1. rhombohedral B$_7$C$_2$N$_7$ (space group R3m): HSE06 calculated band gap 5.17 eV
2. orthorhombic K$_2$C$_2$O$_5$ (space group Pmc2$_1$): HSE06 calculated E$_g$^dir 6.85 eV
3. monoclinic Lu$_2$Si$_2$O$_7$ (space group C2/m): PBE0 E$_f$ -3.36 eV per atom
4. rhombohedral LiBrO$_3$ (space group R3m): r²SCAN average volume per atom 16.4 Å^3/atom
5. BaFe2O4 (space group Ama2), element: Fe: PBEsol+U+V (U and V by linear response) highest PBEsol+U+V on-site magnetic moment 3.57 μ_B
6. monoclinic Cr$_5$CsTe$_6$Se$_2$ (space group C2/m): PBE E$_f$ -0.40 eV per atom
7. TaNS (space group Pmmn): r2SCAN+rVV10 average volume per atom 17.3 Å^3/atom
8. NaCu2Ti2Te4 (space group R3m): r²SCAN E$_f$ -0.54 eV per atom
9. orthorhombic CoF$_4$ (space group Cccm): r2SCAN+U calculated E$_g$^dir 1.15 eV
10. Na3CoAl2O6 (space group P-3m1): r2SCAN+U E$_f$ -2.42 eV per atom
11. orthorhombic MnLi$_2$S$_2$ (space group Ibam): PBE highest magnetic moment on any atom 3.40 μ_B, magnetic polarization J 0.00 T, magnetic energy difference ΔE = E$_{other}$ − E$_{FM}$ (lowest-energy other order) -455 meV per magnetic atom
12. AgMg3AlS5 (space group Cm): HSE06 average volume per atom 17.5 Å^3/atom